CCSD(T)//ωB97X-D3(BJ) run on gas-phase dissociative electron attachment e⁻ + SiBr(NMe2) → Si(NMe2) + Br⁻ (remark: not checked against measurements) finished: 0 K thermochemical threshold energy = 0.50 eV
r2SCAN-D4//ωB97X-D3(BJ) run on gas-phase dissociative electron attachment e⁻ + SiCl(OEt) → SiCl + OEt⁻ (remark: not checked against measurements) finished: 0 K thermochemical threshold energy = 3.04 eV